rev-vdW-DF2//r2SCAN+rVV10 gives the reaction S(g) → S(surface) on S-covered CoSi2(111), Si-Co-Si trilayer terminated (3.6 S per nm², starting from the bare surface) (A = 1.10 nm² per surface cell) (remark: not checked against measurements; a rebuilt layer, which a real surface needn't reach) a mean ΔE_rxn from zero up to this coverage of -4.39 eV.
DFT-r2SCAN gives an O atom (bonded to 2 In and 1 Zn; 3.46 Å from the defect) at an O vacancy (charge +2; the missing O was bonded to 4 In; nearest metals In at 2.4 Å, In at 2.5 Å, In at 2.5 Å, In at 2.7 Å and Zn at 3.5 Å) in amorphous In-Zn oxide (In:Zn = 2:1) (remark: not checked against measurements; a learned potential made the glass; without the cell's charged background, about 0.2 eV higher per unit of positive charge; with the core hole its sign may differ) an O 1s XPS binding energy shift (initial-state approximation) referenced to the mean of all O sites in the defect-free film of -0.26 eV and an initial-state O 1s core-level binding energy shift relative to the same atom in the defect-free structure of 0.03 eV.
r2SCAN+rVV10 predicts that XeF2/Si(111):CH3, with each top-layer Si bonded to a single CH3 (molecular adsorption, coverage 0.87 nm⁻²) (remark: the gap nearly closes, so it's sensitive to the cell and method; at best metastable, as a reacted form is lower in r2SCAN+rVV10) has a nearest nonbonded approach of adsorbate Xe to surface H of 3.17 Å and a largest change in Xe-F bond length on adsorption of 0.008 Å.
r2SCAN+rVV10 gives lanthanum- and potassium-codoped perovskite SrZrO3, 1 La and 1 K for Sr per 8 formula units (lowest-energy configuration found, zero stress, space group Pm) (remark: not checked against measurements) an average Sr bond length of 2.677 Å, a minimum bond length around Sr of 2.498 Å, an ECN of Sr of 7.9, a Δr_max(Sr) from the ideal site of 0.22 Å, an average La bond length of 2.571 Å and a minimum bond length around La of 2.433 Å.
HSE06 (relaxed in HSE06) gives fluorine substituting for oxygen in amorphous indium gallium zinc oxide (In:Ga:Zn = 1:1:4) (O site originally coordinated by two Ga at 1.85 and 1.85 Å and one Zn at 1.92 Å) (remark: a learned potential made the glass; not checked against measurements; one site in one model) a Fermi level, counted upwards from the conduction band minimum, at which the ion takes two electrons and parts into a neutral O vacancy and a distant ion (charge +1) of 0.64 eV.
r2SCAN on HSE06 geometries gives a H interstitial adjacent to substitutional Al on the La site in hexagonal La2O3 in P-3m1 (charge 0, spin 1/2, about C1 symmetry, nucleus: La with 7 O at 2.33 to 2.92 Å, 3.74 Å from the atom with the most spin) (remark: this charge is never the stable one; the cell is far too small for this state; the isotropic part lacks core polarization) a ¹³⁹La isotropic hyperfine coupling constant of 52.7 MHz and an axial component T of the ¹³⁹La A-tensor (A∥ = a_iso + 2T) of 5.07 MHz.
ωB97X-D3(BJ) predicts that the transition state of the gas-phase ligand exchange Cu(acac)2 + Al(C2H5)3 → Cu(C2H5)(acac) + Al(C2H5)2(acac) (doublet path, step 2 of 2; acac: acetylacetonate) has an imag. freq. (abs. value) of 53 1/cm, a d(Cu–Al) of the additional bond between the reactants of 2.53 Å, a Mayer bond order for the additional inter-reactant Cu-Al bond of 0.21, a total Hirshfeld charge of the reactant 1 fragment of 0.20 e and a sum of atomic spin populations over the first reactant of 0.83.
DFT-HSE06 predicts that oxygen interstitial (O_i) in amorphous In-Zn oxide with In:Zn = 5:1 (mean over 3 sites with 3 In around the defect's anion) (remark: a learned potential made the glass; not checked against measurements; it may sooner change its charge at most sites; a lower hop is often missed) has a lowest single-hop barrier (charge -2, the spare oxide ion moves on) of 0.85 eV.